Calculated properties

crystal, space group, method, result
KMgZnBO3Cl2, "R3, #146", PBEsol, polycrystalline longitudinal sound velocity 4.663 km s⁻¹; isotropic aggregate VS 2.472 km s⁻¹; Debye characteristic temperature from elastic data 298.8 K
HfSnSi2O8, "I-4m2, #119", HSE06, heat of formation -2.79 eV/atom